Calculated properties

compound	system	functional	result
NO adsorbed on bare Rh(111)	coverage 1.01 per nm², intact	vdW-DF2	shortest bond length between an N atom of the adsorbate and an Rh atom of the surface 2.08 angstrom
NH₃ on Al/Rh-terminated RhAl(110)	-	rev-vdW-DF2	closest N(ads)–Rh(surf) contact 2.24 angstrom; N–H bond length in the adsorbate 1.02 angstrom